Computed values

reactant complex of the gas-phase protolysis Co(Me-amd)2 + HCOOH → Co(Me-amd)(HCOO) + HMe-amd, quartet; HMe-amd: N,N'-dimethylacetamidine, Me-amd: N,N'-dimethylacetamidinate | ωB97X-D3(BJ) | Co-N distance (bond that the reaction breaks): 2.03 Å | Co-N Mayer bond order (bond that the reaction breaks): 0.99 | H-O distance (bond that the reaction breaks): 1.01 Å | H-O Mayer bond order (bond that the reaction breaks): 0.88 | Co-O distance (bond that the reaction forms): 3.40 Å | Co-O Mayer bond order (bond that the reaction forms): 0.00